First-principles data

Crystal	Case	Functional	Remark	Result
the reaction Al(CH3CH(CH2)CH3)2(dmap)* → Al(CH3CH(CH2)CH3)2* + dmap* on Al-terminated NiAl(100)	dmap: 1-dimethylamino-2-propoxide	RPBE//rev-vdW-DF2	this method puts whole depositions too far uphill	reaction energy at infinite separation of the adsorbed species -0.45 eV
additional lithium atom in the amorphous Ni$_{60}$Nb$_{40}$ matrix	starting positions at the largest voids, after relaxation, mean over sites	DFT (r2SCAN)	this method missed its lab check; a learned potential made the glass; some hops don't start from their lowest state; single hops understate the barrier to diffusion	smallest single-jump activation barrier 1.00 eV
low quartz (silicon dioxide)	(B$_{\mathrm{Si}}$ + Na$_{\mathrm{i}}$) complex, minimum-energy configuration at every charge state	hybrid DFT (HSE06)	not checked against measurements	hydrostatic strain-induced shift in formation energy for charge state q = 0 at ΔV/V = -1.5% -12 meV; hydrostatic strain-induced shift in formation energy for charge state q = 0 at ΔV/V = +1.5% 19 meV; strain-induced shift in formation energy under -2% in-plane biaxial strain on (001), charge state q = 0 42 meV; strain-induced shift in formation energy under +2% in-plane biaxial strain on (001), charge state q = 0 10 meV; change in defect formation energy at -1% strain under uniaxial stress along [100] for charge state 0, most favorable orientation -29 meV; change in defect formation energy at +1% strain under uniaxial stress along [100] for charge state 0, most favorable orientation -21 meV
acid hydrolysis of the Si–N bond in the silicon nitride cluster model Si(OH)$_3$-NHSi(NH$_2$)$_3$ by H$_3$O⁺ in aqueous solution	plus 3 explicit H2O, etchant conc. 1 M, proceeding associatively	ωB97M-V/C-PCM//B3LYP-D4	this method missed its lab check; the change with temperature is unreliable; ωB97M-V's Si-N barriers are far below those from measured etch rates	lg(k/s⁻¹) per bond from Eyring theory at 80 °C and c(etchant) = 1 mol/L 4.8; lg(k/s⁻¹) per bond from Eyring theory at 160 °C and c(etchant) = 1 mol/L 6.2
theta-aluminum oxide	(Ga$_{\mathrm{Al}}$ + H$_{\mathrm{i}}$) complex, S = 1/2 center of charge 0 and roughly C1 symmetry, on the Al site coordinated by 4 O at 1.77 Å on average	hybrid DFT (HSE06)	this charge is never the stable one	sum of Al atomic spin populations 0.04 electrons; sum of Ga atomic spin populations 0.03 electrons; sum of H atomic spin populations 0.51 electrons; sum of O atomic spin populations 0.41 electrons
4H-silicon carbide	(P$_{\mathrm{C}}$ + P$_{\mathrm{Si}}$) complex, 4H polytype, charge +1, spin 1/2, on the hexagonal site of C and the quasi-cubic site of Si, about Cs symmetry, nucleus: P with 3 C at 1.79 to 1.80 Å and 1 P at 2.20 Å, part of the defect and with the most spin	PBEsol on HSE06 geometries	this charge is never the stable one; the isotropic part lacks core polarization; in a test radical the isotropic part was over 25% off the all-electron value	³¹P Fermi contact hyperfine constant 82.1 MHz; dipolar ³¹P hyperfine coupling T (A∥ = A$_{iso}$ + 2T) 73.8 MHz
free-standing slab model of the (011) surface of polar orthorhombic Pmn2_1 HfO$_2$ containing 5 cation layers	Miller indices referred to a 3.4 × 5.1 × 3.8 Å cell, NH substituted for O, 2 per 43 Å² surface cell on each side	r²SCAN+rVV10	not checked against measurements; it may have no barrier to the lower form; sensitive to the arrangement of H; only metastable; the k-mesh can miss a band edge	ionisation energy of the positively polarised face 3.57 eV; VBM depth below the vacuum level of the negative polar face 5.74 eV; E$_{ea}$ (positively polarised face) 1.58 eV; electron affinity (negative polarization face) 3.75 eV; theoretical bandgap energy (counting any surface states) 1.99 eV
baddeleyite (zirconium dioxide)	(Si$_{\mathrm{Zr}}$ + O$_{\mathrm{i}}$) complex, charge +1, spin 1/2, about C1 symmetry, nucleus: O with 1 Si at 1.78 Å and 2 Zr at 2.10 to 2.22 Å, 2.3 Å from the atom with the most spin	r²SCAN on HSE06 geometries	in a test radical the isotropic part was over 25% off the all-electron value	a$_{iso}$(¹⁷O) -19.2 MHz; axial component of the ¹⁷O hyperfine tensor, (A∥ − A$_{iso}$)/2 -17.0 MHz
Ru(0001) fully covered with fcc-site H	C atom (bonded to 2 H, N and C; one of 4 alike) of intact adsorbed SiH2(NEt2)2, surface concentration Γ = 0.63 nm⁻²	PBEsol ΔSCF on r²SCAN+rVV10 geometries	not checked against measurements; at best metastable, as a reacted form is lower	core-level C 1s binding-energy shift (relative to C bonded to 2 H, N and C in gaseous SiH2(NEt2)2, after adding the adsorbate-free surface's work function) -0.67 eV
initially bare Nb(110), after adsorbing 13.0 Br per nm²	0.92 nm² cell	r²SCAN+rVV10	a rebuilt layer, which a real surface needn't reach; this method missed its lab check on level shifts	surface work function 5.01 eV; change in work function from the unmodified surface 0.32 eV
the gas-phase dissociation LaEt2(OH) → LaEt2 + OH	-	PBE0-D3(BJ)//ωB97X-D3(BJ)	not checked against measurements	bond dissociation energy at 0 K 5.18 eV
bare (100) facet of MgO	band of the O-Si stretch of Si bonded to three C and O (one mode per cell) at the reacting site after the step SiMe3(NMe2) → SiMe3* + NMe2*, A$_{cell}$ = 1.4 nm²	HSE06-D3(BJ)	the product may have lower forms	mean bond distance of the stretching bonds 1.689 Å